r2SCAN ΔSCF predicts that an O atom (neighbours Ga at 1.94 Å (which has 3 O), Zn at 1.99 Å (4 O), Zn at 2.04 Å (4 O), Zn at 2.05 Å (4 O); 3.47 Å from the defect) at an O vacancy holding one H (charge -1; as H on metal; the missing O was bonded to 1 Ga and 3 Zn; nearest metals Ga at 1.6 Å, Zn at 1.7 Å, Zn at 2.1 Å, Zn at 2.2 Å and Zn at 3.0 Å) in gallium zinc oxide (amorphous, 1 Ga per 5 Zn) (remark: not checked against measurements; a learned potential made the glass; it may ionize in a larger cell; metals trap two of the electrons, and in HSE06 such forms are almost never as stable as charge +1; without the cell's charged background, about 0.2 eV higher per unit of positive charge) has an O 1s core-level binding energy shift relative to the O average in the defect-free film of -0.10 eV.

LAK ΔSCF on r2SCAN geometries predicts that an O atom (of a hydroxyl; neighbours Ga at 1.96 Å (which has 5 O), In at 2.23 Å (6 O); H at 0.971 Å; 0.97 Å from the defect) at interstitial H (charge +1; as a hydroxyl; nearest metals Ga at 2.5 Å, Ga at 2.7 Å, Ga at 2.7 Å, In at 2.7 Å and Ga at 3.3 Å) in indium gallium oxide (amorphous, 1 In per 2 Ga) (remark: a learned potential made the glass; without the cell's charged background, about 0.2 eV higher per unit of positive charge) has an O 1s core-level binding energy shift relative to the O average in the defect-free film of 1.41 eV.

r2SCAN ΔSCF predicts that an O atom (neighbours Ga at 1.84 Å (which has 4 O), Ga at 1.98 Å (4 O), Ga at 2.12 Å (5 O), Ga at 2.25 Å (5 O); 2.4 Å from the defect) at an O vacancy holding two H (charge 0; as two H on metals; the missing O was bonded to 3 Ga; nearest metals Ga at 1.7 Å, Ga at 1.9 Å, Ga at 2.1 Å, Zn at 2.9 Å and Ga at 3.0 Å) in gallium zinc oxide (amorphous, 5 Ga per 1 Zn) (remark: not checked against measurements; a learned potential made the glass) has an O 1s core-level binding energy shift relative to the O average in the defect-free film of -0.62 eV.

r2SCAN ΔSCF gives an O atom (neighbours Ga at 1.83 Å (which has 4 O), Zn at 2.02 Å (4 O), In at 2.09 Å (5 O); 2.58 Å from the defect) at an O vacancy (charge +2; the missing O was bonded to 2 In, 1 Ga and 1 Zn; nearest metals Zn at 2.2 Å, Ga at 2.3 Å, In at 2.5 Å, In at 2.5 Å and Ga at 3.2 Å) in non-crystalline In–Ga–Zn oxide with [In]:[Ga]:[Zn] = 4:1:1 (remark: not checked against measurements; a learned potential made the glass; includes a lasting rearrangement of the glass; without the cell's charged background, about 0.2 eV higher per unit of positive charge) an O 1s core-level binding energy shift relative to the O average in the defect-free film of 0.40 eV.

HSE06 ΔSCF on r2SCAN+rVV10 geometries gives an O atom (bonded to C and Si, and to Ge of the surface) of intact adsorbed Si(OEt)4 on clean Ge(100)-p(2×2) surface with asymmetric dimers (adsorbate coverage of 0.78 per nm²) (remark: not checked against measurements) an O 1s core-level shift (CLS) referenced to O bonded to C and Si in gas-phase tetraethoxysilane of 0.36 eV.

r2SCAN ΔSCF on r2SCAN+rVV10 geometries gives an O atom (in CH3O; bonded to C, and to 3 Zn of the surface) of the adsorbed product of the step OH* + MeOH → OMe* + H2O on hydroxylated wurtzite ZnO(0001), with 5.6 bridging OH per nm² (coverage 0.92 per nm²) (remark: not checked against measurements; the slab has an unscreened polarization field; the product may have lower forms) an O 1s core-level shift relative to O bonded to H and C in gas-phase methanol of -4.77 eV, an initial-state part of the O 1s shift (relative to O bonded to H and C in gaseous MeOH) of -1.68 eV and a final-state (screening) part of the O 1s shift (relative to O bonded to H and C in gaseous MeOH) of -3.09 eV.

PBEsol ΔSCF on HSE06 geometries gives an O atom (bonded to 2 Zn at 1.89 to 1.93 Å and 1 In at 2.01 Å; 6.0 Å from the defect's centre; 6.3 Å into the amorphous InGaZn4O7 from the interface) at N on O's site with added H (charge +5; spin moment 1 μB; 6.7 Å into the amorphous InGaZn4O7 from the interface) in a stack of non-crystalline Al2O3 layer over a non-crystalline InGaZn4O7 underlayer (remark: atoms' shifts narrowly missed their lab check; one small model of the interface; the mean of any spin-split line; includes a wider rearrangement of the stack; an unsure alignment; atoms move off their sites) a ΔEB(O 1s) referenced to the average line position inside the a-InGaZn4O7 layer without the defect of 0.04 eV.

HSE06 ΔSCF gives an O atom (bonded to 2 Si at 1.62 to 1.65 Å with an angle of 137°; 2.3 Å from the defect's centre; 1.9 Å into the amorphous SiO2 from the interface) at a Si dangling bond (backed by three O) with added Br (charge 0; 2.9 Å into the amorphous SiO2 from the interface) in a stack of Si(001)–SiO2 interface (remark: atoms' shifts narrowly missed their lab check; one small model of the interface) an O 1s binding energy shift with respect to the same atom without the defect of 0.30 eV.

PBEsol ΔSCF on HSE06 geometries gives an O atom (bonded to 4 Zr at 2.19 to 2.36 Å; 4.5 Å from the defect's centre; 5.4 Å into the amorphous ZrO2 from the other interface) at an O vacancy (charge +2; 5.6 Å into the amorphous ZrO2 from the interface) in a stack of non-crystalline ZrO2 layer over a non-crystalline Al2O3 underlayer (remark: atoms' shifts narrowly missed their lab check; one small model of the interface; includes a wider rearrangement of the stack) a ΔEB(O 1s) referenced to the average line position inside the a-ZrO2 layer without the defect of 0.19 eV, an initial-state component of the O 1s binding-energy shift, referenced to the average peak position inside the pristine a-ZrO2 of 0.33 eV and a final-state contribution to the O 1s core-level shift relative to the mean line inside defect-free amorphous ZrO2 of -0.14 eV.

r2SCAN ΔSCF gives a pair made of Hf-site Ba and Hf-site Nb in monoclinic HfO2 (charge -1, atom: O with 1 Nb at 1.87 Å, 1 Hf at 2.13 Å and 1 Ba at 2.59 Å, 1.9 Å from the defect) (remark: such values missed their lab check) a ΔEB(O 1s) relative to the same site in the perfect lattice of -0.07 eV, an O 1s core-level shift with respect to the site-averaged pristine bulk value of -0.31 eV, an initial-state term of ΔEB(O 1s) (defective minus perfect crystal, same site) of 0.32 eV and a final-state term of the O 1s CLS (referenced to the equivalent site in the defect-free bulk) of -0.39 eV.

HSE06 ΔSCF gives an O atom (bonded to 4 Hf at 2.16 to 2.22 Å; 4.1 Å from the defect's centre; 3.5 Å into the amorphous HfO2 from the interface) at an O vacancy (charge 0; 1.0 Å into the amorphous HfO2 from the interface) in a stack of HfO2 on Si(001) (remark: atoms' shifts narrowly missed their lab check; one small model of the interface) a ΔEB(O 1s) referenced to the average line position inside the a-HfO2 layer without the defect of 0.49 eV.

HSE06 ΔSCF on r2SCAN+rVV10 geometries gives an O atom (bonded to H and C, and to Ti of the surface; donating an H bond to Cl) of intact adsorbed MeOH on chlorinated rutile TiO2(110), with 2.6 terminal Cl and 2.6 bridging Cl per nm² (coverage 0.87 per nm²) (remark: not checked against measurements) an O 1s core-level shift relative to O bonded to H and C in gas-phase methanol of 0.32 eV.

r2SCAN ΔSCF gives an O atom (neighbours Zn at 1.97 Å (which has 4 O), Zn at 2.00 Å (4 O), Zn at 2.03 Å (4 O), Zn at 2.15 Å (4 O); 2.53 Å from the defect) at an O vacancy (charge +2; the missing O was bonded to 4 Zn; nearest metals Zn at 2.2 Å, Zn at 2.4 Å, Zn at 2.5 Å, Zn at 2.8 Å and Zn at 3.5 Å) in indium zinc oxide (amorphous, 1 In per 3 Zn) (remark: not checked against measurements; a learned potential made the glass; without the cell's charged background, about 0.2 eV higher per unit of positive charge) an O 1s core-level binding energy shift relative to the O average in the defect-free film of 0.58 eV.

r2SCAN ΔSCF gives an O atom (of a hydroxyl; neighbours Zn at 1.98 Å (which has 3 O), In at 2.30 Å (6 O), Zn at 2.40 Å (5 O); H at 0.991 Å; 0.99 Å from the defect) at interstitial H (charge -1; as a hydroxyl; nearest metals Zn at 2.3 Å, In at 2.5 Å, Zn at 2.5 Å, Zn at 2.7 Å and In at 3.0 Å) in indium zinc oxide (amorphous, 1 In per 1 Zn) (remark: a learned potential made the glass; it may ionize in a larger cell; metals trap two of the electrons, and in HSE06 such forms are almost never as stable as charge +1; includes a lasting rearrangement of the glass; without the cell's charged background, about 0.2 eV higher per unit of positive charge) an O 1s core-level binding energy shift relative to the O average in the defect-free film of 0.52 eV.

r2SCAN ΔSCF on HSE06 geometries predicts that an O atom (bonded to 4 Hf at 2.13 to 2.25 Å; 3.0 Å from the defect's centre; 2.7 Å into the monoclinic HfO2 from the interface) at an O vacancy (charge 0; 3.5 Å into the monoclinic HfO2 from the interface) in a stack of monoclinic HfO2(001) on amorphous SiO2 (remark: atoms' shifts narrowly missed their lab check; one small model of the interface) has an O 1s binding energy shift with respect to the same atom without the defect of -0.07 eV.

r2SCAN ΔSCF on r2SCAN+rVV10 geometries predicts that an O atom (bonded to H and C) of intact adsorbed hexafluoroacetylacetone (enol) on clean (110)-oriented GaAs surface (adsorbate coverage of 0.74 per nm²) (remark: not checked against measurements) has a ΔBE of O 1s with respect to O bonded to H and C in isolated gas-phase hexafluoroacetylacetone of -3.08 eV, an initial-state part of the O 1s shift (relative to O bonded to H and C in gaseous Hhfac) of -1.09 eV and a final-state (screening) part of the O 1s shift (relative to O bonded to H and C in gaseous Hhfac) of -1.99 eV.

LAK ΔSCF on r2SCAN geometries gives an O atom (neighbours Ga at 1.84 Å (which has 4 O), Ga at 1.89 Å (5 O), Ga at 2.13 Å (5 O); 2.47 Å from the defect) at an O vacancy with one H 2.9 Å away (charge -1; as H on metal; the missing O was bonded to 3 Ga; the metals nearest to the vacant site are Ga at 1.3 Å, Ga at 1.6 Å, Ga at 2.6 Å, Ga at 3.5 Å and Ga at 3.5 Å) in amorphous Ga2O3 (remark: not checked against measurements; a learned potential made the glass; metals trap two of the electrons; without the cell's charged background, about 0.2 eV higher per unit of positive charge) an O 1s core-level binding energy shift relative to the O average in the defect-free film of -1.11 eV.

PBEsol ΔSCF on r2SCAN+rVV10 geometries gives an O atom (bonded to C, and to 2 Ir of the surface) of intact adsorbed HCHO on (2×2)-O_fcc/Ir(111) at θ_O = 0.25 (adsorbate coverage of 0.98 per nm²) (remark: not checked against measurements; at best metastable, as a reacted form is lower) an O 1s BE shift (after adding the work function of the surface without adsorbates, reference: O attached to C in HCHO vapor) of -3.10 eV.

HSE06 ΔSCF on r2SCAN geometries gives an O atom (neighbours Ga at 1.86 Å (which has 4 O), In at 2.04 Å (5 O), In at 2.31 Å (5 O); 1.98 Å from the defect) at an O vacancy (charge +2; the missing O was bonded to 1 In and 2 Ga; nearest metals Ga at 2.2 Å, In at 2.2 Å, Ga at 2.8 Å, Zn at 3.0 Å and In at 3.1 Å) in non-crystalline In–Ga–Zn oxide with [In]:[Ga]:[Zn] = 2:3:1 (remark: not checked against measurements; a learned potential made the glass; without the cell's charged background, about 0.2 eV higher per unit of positive charge) an O 1s core-level binding energy shift relative to the O average in the defect-free film of 0.30 eV.

LAK ΔSCF on r2SCAN geometries gives an O atom (of a hydroxyl; neighbours Zn at 2.17 Å (which has 4 O), In at 2.20 Å (5 O), In at 2.34 Å (3 O); H at 1.009 Å; 1.01 Å from the defect) at interstitial H (charge -1; as a hydroxyl; nearest metals Zn at 2.2 Å, In at 2.4 Å, In at 2.5 Å, In at 2.7 Å and In at 3.1 Å) in indium zinc oxide (amorphous, 5 In per 1 Zn) (remark: a learned potential made the glass; the structure isn't a minimum in HSE06; it may ionize in a larger cell; metals trap two of the electrons, and in HSE06 such forms are almost never as stable as charge +1; includes a lasting rearrangement of the glass; without the cell's charged background, about 0.2 eV higher per unit of positive charge) an O 1s core-level binding energy shift relative to the O average in the defect-free film of 1.34 eV.

r2SCAN ΔSCF predicts that an O atom (neighbours Ga at 1.77 Å (which has 4 O), Ga at 1.82 Å (4 O); 3.6 Å from the defect) at an O vacancy with one H 2.1 Å away (charge -1; as H on metal; the missing O was bonded to 1 Ga and 2 Zn; the metals nearest to the vacant site are Zn at 1.4 Å, Ga at 1.6 Å, Zn at 2.8 Å, Zn at 3.4 Å and Zn at 3.6 Å) in InGaZnO4 with an amorphous structure (remark: not checked against measurements; a learned potential made the glass; metals trap two of the electrons, and in HSE06 such forms are almost never as stable as charge +1; without the cell's charged background, about 0.2 eV higher per unit of positive charge) has an O 1s core-level binding energy shift relative to the O average in the defect-free film of -0.18 eV.

HSE06 ΔSCF on r2SCAN geometries predicts that La-site Cu in A-type La2O3 (charge -2, atom: O with 3 La at 2.30 to 2.33 Å, 2.5 Å from the defect) (remark: such values missed their lab check) has a ΔEB(O 1s) relative to the same site in the perfect lattice of -0.66 eV and an O 1s core-level shift with respect to the site-averaged pristine bulk value of -0.53 eV.

HSE06 ΔSCF on r2SCAN+rVV10 geometries gives an O atom (in C4H13N2O3Si; bonded to H and O; accepting an H bond from O, donating an H bond to O) of the adsorbed product of the step O-SiH(NMe2)2* + O3 → O-Si(NMe2)2(OOOH)* (earlier: SiH(NMe2)3 binds at O-H and loses NMe2 as HNMe2) on α-cristobalite SiO2(101) with 4.9 single silanols per nm² (coverage 0.61 per nm²) (remark: not checked against measurements; the product may have lower forms; less sure, as electrons probably drifted into a level that the hole pulls down) a chemical shift ΔEb of the oxygen 1s binding energy relative to oxygen bonded to oxygen in O3 vapour of -1.77 eV.

r2SCAN ΔSCF predicts that an O atom (neighbours Ga at 2.00 Å (which has 6 O), Zn at 2.02 Å (4 O), In at 2.19 Å (6 O), In at 2.19 Å (5 O)) in non-crystalline In–Ga–Zn oxide with [In]:[Ga]:[Zn] = 1:2:1 (defect-free, melt-quenched sample 8) (remark: not checked against measurements; a learned potential made the glass) has an O 1s core-level binding energy shift relative to the O average in the defect-free film of -0.24 eV.